Compound; Space group; Case; measured; Method; Calculated bandgap energy [eV]
Cl4Rb2Yb; I4/mmm; -; -; DD-RSH-CAM+SOC; 6.62
NbCo2Zn; Fm-3m; +2.4% biaxial strain in the (001) plane; -; optB88-vdW; 0.00
Rb2AcBiS4; P2/m; -; -; GGA-PBEsol; 1.92
Se3TeVW; P3m1; -; -; HSE06+D3(BJ); 0.28
CsIO6Pb; P312; at p = 5 GPa; -; GGA-PBEsol; 1.80
C4NbZr3; Pmmm; in the NbTi3C4 lattice; -; HISS; 0.00
Ga6LaSi; P4/mmm; -; -; HISS; 0.00
CuMo5; Cmmm; in the TiMo5 lattice; -; optB86b-vdW; 0.00
Br3CaPZn2; Pm; -; -; GW (G₀W₀@r2SCAN); 3.37
Be2Se3Zn; Cc; biaxial ε∥ = +1.2%, (001) plane; -; GGA-PBEsol; 2.46
half-Heusler LuPdBi; F-43m; -; -; optB86b-vdW+U; 0.00
α-PbO2-type germania; -; biaxial ε∥ = -1.5%, (001) plane; unstrained GeO2 (rutile, P42/mnm): band gap 4.68 eV; r²SCAN; 3.03